the transition state in the aqueous cleavage of the B-F bond of [BF3-F]⁻ by water (helped by HF) (3 further explicit waters, etchant at 1 mol/L, direct path with no adduct; at this point: B-O forms, B-F breaks and 3 H transfers) was studied in B3LYP-D4/C-PCM, where its B(central)–F(leaving) bond length equals 2.306 Å, its abs(ν$_{imag}$) equals 238 cm-1, its B···O distance for the bond being formed equals 2.406 Å and its entering group–reaction centre–leaving group angle equals 178 degrees.